DFT results

1. α-quartz O2Si in P3_221, no. 154, Re_Si center, overall spin moment 1 μB when the defect charge is +2, 2 μB when it is +1: r2SCAN mass-weighted displacement ΔQ between the charge states (+2/+1) 2.39 amu^½ Å, largest displacement of an atom between the charge states (+2/+1) 0.27 Å
2. monoclinic HfO2 in P21/c, P on O's site, on the O site with 4 Hf neighbours at a mean 2.20 Å, net spin 0 μB at charge +3 and 1 μB at charge +2, in a metastable form at charge +2: DD-r2SCAN (remark: it has rearranged away from the named sites; one charge is never the lowest (negative U)) mass-weighted displacement ΔQ between the charge states (+3/+2) 3.44 amu^½ Å, largest displacement of an atom between the charge states (+3/+2) 0.24 Å
3. hexagonal GaN, Sb_Ga center, overall spin moment 1 μB when the defect charge is +1, 0 μB when it is 0: HISS mass-weighted displacement ΔQ between the charge states (+1/0) 4.25 amu^½ Å, largest displacement of an atom between the charge states (+1/0) 0.70 Å
4. α-Ge, Pt_Ge center, overall spin moment 1 μB when the defect charge is +1, 0 μB when it is 0: DD-r2SCAN (remark: the spin is unsure) mass-weighted displacement ΔQ between the charge states (+1/0) 3.34 amu^½ Å, largest displacement of an atom between the charge states (+1/0) 0.12 Å